orthorhombic GdO$_3$Sc(100) surface, 11.5 Å slab; GGA-PBE; maximum spin magnetic moment on a single atom 6.805 μB
monoclinic Cl$_3$Cr, isolated sheet, 1 ML; HSE; maximum spin magnetic moment on a single atom 3.003 μB